With DFT (r2SCAN), we obtain for Cu4Si6Zr3 (space group #139) an elastic tensor component C11 of 260 GPa, an elastic tensor component C12 of 81.9 GPa, an elastic tensor component C13 of 96.4 GPa, an elastic tensor component C33 of 208 GPa, an elastic tensor component C44 of 111 GPa and an elastic tensor component C66 of 109 GPa.

Calculations on Hf2ON2 (space group P1) with r2SCAN shifted to the HSE06 gap yield a static refractive index n(0) of 2.49, an electronic dielectric constant of 6.22, a 589 nm refractive index of 2.60, an optical anisotropy Δn in the long-wavelength limit of 0.025, a birefringence at 589 nm of 0.030 and a νd of 19.

With DFT (r2SCAN), we obtain for Au5Bi4Cu (space group #79) an absorption cross section per particle volume (C_abs/V) for a small sphere immersed in water, 400 to 700 nm of 14 μm²/μm³ and an absorption cross section per particle volume (C_abs/V) for a small sphere immersed in water, 700 to 1350 nm of 2.3 μm²/μm³.

With DFT (r2SCAN), we obtain for LaNiAs (space group I41md) an average imaginary part of the interband relative permittivity (800–2500 nm) of 20.

Calculations on Ga6Hf4Pd7 (space group #229) with DFT (r2SCAN) yield an average QTAIM charge of Hf of 1.73 e, an average QTAIM charge of Pd of -0.96 e and an average QTAIM charge of Ga of -0.03 e.

With DFT (r2SCAN), we obtain for Ge2LaNi (space group #63) a ΔHf of -0.81 eV/atom.

Calculations on ordered Rb0.5K0.5BeCl3 (space group #15) with r2SCAN+rVV10 yield a shortest Be–Cl bond length of 1.92 Å, a shortest K–Cl bond length of 3.04 Å and a shortest Rb–Cl bond length of 3.28 Å.

Calculations on MoRh6V3 (space group #11) with DFT (r2SCAN) yield a calculated Eg of 0.00 eV.

With r2SCAN+rVV10 shifted to the HSE06 gap, we obtain for Ti(SO4)2·2H2O (space group P21/c) a refractive index along the b axis at 589 nm of 1.76, a RI at 589 nm (almost normal to the bc plane) of 1.80 and a 589 nm refractive index for polarization 3° off the c-axis of 1.84.

Calculations on Ba4HgIn (space group #123) with DFT (r2SCAN) yield an EFG Vzz (In) of -6.42 ×10²¹ V/m², an asymmetry parameter η of the In EFG tensor of 0.00, an absolute value of the nuclear quadrupole coupling constant of indium of 120 MHz and a highest In NQR frequency of 20.0 MHz.

Calculations on C6CrCsMnN6 (space group #216) with DFT (r2SCAN) yield a shortest C–N bond length of 1.16 Å, a shortest Cr–C bond length of 2.04 Å, a shortest Mn–N bond length of 2.20 Å and a shortest Cs–N bond length of 3.85 Å.

With r2SCAN+rVV10, we obtain for C5H5ON3 (space group #2) an effective mass of electrons of 2.60 m₀.

With DFT (r2SCAN), we obtain for NiAgIn2 (space group Imm2) a V/N of 18.8 Å³/atom.

With DFT (r2SCAN), we obtain for AuMg4Y (space group #189) a per-atom electron population of the occupied Y(4d) states of 2.7, an occupied Y 4d band center relative to the Fermi level of -1.41 eV, a per-atom electron population of the occupied Au(5d) states of 9.7 and an occupied Au 5d band center relative to the Fermi level of -5.21 eV.

With DFT (r2SCAN), we obtain for Co3GeSc2 (space group #194) a shortest Co–Co bond length of 2.36 Å, a shortest Co–Ge bond length of 2.53 Å and a shortest Sc–Co bond length of 2.88 Å.

Calculations on Al3Pt2Y (space group #191) with DFT (r2SCAN) yield a D(EF) of 0.33 per eV per atom.